Computed values

rhombohedral LaAlO3 [R-3c], Si migration by the interstitial mechanism, path: the lowest for long-range travel, charge +4 / DFT-HSE06 (remark: rough, as the host's stress is far from linear; depends on the cell's size; a rival form or path lies close; not checked against measurements) / lowest principal value of the saddle's elastic dipole less the ground state's orientation average (positive if it expands the crystal): -9.2 eV / middle principal value of the saddle's elastic dipole less the ground state's orientation average (positive if it expands the crystal): 6.1 eV / highest principal value of the saddle's elastic dipole less the ground state's orientation average (positive if it expands the crystal): 25.4 eV
cubic Y2O3 [Ia-3], Cl migration by the vacancy mechanism, path: the lowest for long-range travel, on O's site, paired with a vacancy of O, charge +1 / DFT-HSE06 (remark: a change of spin could lower the barrier; a rival form or path lies close; not checked against measurements) / lowest principal value of the saddle's elastic dipole less the ground state's orientation average (positive if it expands the crystal): -7.1 eV / middle principal value of the saddle's elastic dipole less the ground state's orientation average (positive if it expands the crystal): 0.6 eV / highest principal value of the saddle's elastic dipole less the ground state's orientation average (positive if it expands the crystal): 12.1 eV
wurtzite beryllium oxide [P6$_3$mc], $\mathrm{Cr_{i}}$ diffusion, path: the lowest for long-range travel within one plane, charge +3 / DFT-PBEsol (remark: a rival form or path lies close; the supercell may bias an open shell's anisotropy; not checked against measurements) / lowest principal value of the saddle's elastic dipole less the ground state's orientation average (positive if it expands the crystal): -7.7 eV / middle principal value of the saddle's elastic dipole less the ground state's orientation average (positive if it expands the crystal): 0.6 eV / highest principal value of the saddle's elastic dipole less the ground state's orientation average (positive if it expands the crystal): 4.9 eV
zinc blende ZnS [F$\bar{4}$3m], $\mathrm{Al_{i}}$ diffusion, path: the lowest for long-range travel, charge +1 / DFT-PBEsol (remark: a rival form or path lies close; not checked against measurements) / lowest principal value of the saddle's elastic dipole less the ground state's orientation average (positive if it expands the crystal): -1.6 eV / middle principal value of the saddle's elastic dipole less the ground state's orientation average (positive if it expands the crystal): -0.1 eV / highest principal value of the saddle's elastic dipole less the ground state's orientation average (positive if it expands the crystal): 8.2 eV
zinc-blende GaAs [F-43m], Mo migration by the interstitial mechanism, path: the lowest for long-range travel, charge +2 / DFT-r2SCAN (remark: a change of spin could lower the barrier; this method missed its lab check) / lowest principal value of the saddle's elastic dipole less the ground state's orientation average (positive if it expands the crystal): 4.4 eV / middle principal value of the saddle's elastic dipole less the ground state's orientation average (positive if it expands the crystal): 7.9 eV / highest principal value of the saddle's elastic dipole less the ground state's orientation average (positive if it expands the crystal): 8.3 eV
HfSiO4 [I41/amd], Ta migration by the interstitial mechanism, path: the lowest for long-range travel along one line, charge +2 / DFT-r2SCAN (remark: a rival form or path lies close; the supercell may bias an open shell's anisotropy; not checked against measurements) / lowest principal value of the saddle's elastic dipole less the ground state's orientation average (positive if it expands the crystal): -8.8 eV / middle principal value of the saddle's elastic dipole less the ground state's orientation average (positive if it expands the crystal): 2.7 eV / highest principal value of the saddle's elastic dipole less the ground state's orientation average (positive if it expands the crystal): 7.5 eV
θ-alumina [C2/m], $\mathrm{In_{i}}$ diffusion, path: the lowest for long-range travel along one line, charge +1 / DFT-PBEsol (remark: a rival form or path lies close; not checked against measurements) / lowest principal value of the saddle's elastic dipole less the ground state's orientation average (positive if it expands the crystal): -26.9 eV / middle principal value of the saddle's elastic dipole less the ground state's orientation average (positive if it expands the crystal): -5.8 eV / highest principal value of the saddle's elastic dipole less the ground state's orientation average (positive if it expands the crystal): 10.7 eV
sinoite (disilicon dinitride oxide), $\mathrm{Co_{i}}$ diffusion, path: the lowest for long-range travel along one line, charge +1 / DFT-r2SCAN (remark: a rival form or path lies close; the supercell may bias an open shell's anisotropy; not checked against measurements) / lowest principal value of the saddle's elastic dipole less the ground state's orientation average (positive if it expands the crystal): 3.9 eV / middle principal value of the saddle's elastic dipole less the ground state's orientation average (positive if it expands the crystal): 4.2 eV / highest principal value of the saddle's elastic dipole less the ground state's orientation average (positive if it expands the crystal): 8.0 eV